Calculated properties

compound	functional	remark	reaction energy with each species adsorbed separately [eV]
reaction Hf(N(CH3)2)2* + H* → Hf(N(CH3)2)* + HN(CH3)2* on Hf/N-terminated HfN(100)	r²SCAN+rVV10//rev-vdW-DF2	this method puts whole depositions too far uphill	1.95
the reaction RhCl(PF3)2* + B* → Rh(PF3)2* + BCl* on Rh(100)	r²SCAN+rVV10//rev-vdW-DF2	this method puts whole depositions too far uphill; a bond is so stretched that an adsorbate may be little more than its pieces; a ligand is bound by another atom than usual	0.41
the reaction SiCl2N(CH3)2* → SiClN(CH3)2* + Cl* on Mo/Si-terminated tetragonal MoSi2(110)	rev-vdW-DF2	not checked against measurements	-0.28
the reaction CCCHCHO* → CHCHCC* + O* on Ir(100)	rev-vdW-DF2	not checked against measurements	-0.26